Calculated properties

Q: What does r²SCAN give for a (0001)-oriented trigonal HfZr3C2 surface (space group P-3m1)?
A: The E_vac − EF is 4.56 eV.

Task: estimate the r²SCAN result for a (113)-oriented tetragonal Ho2NiAl8 surface (space group P4/mmm) (NSP calculation).
Answer: E_vac − EF 4.21 eV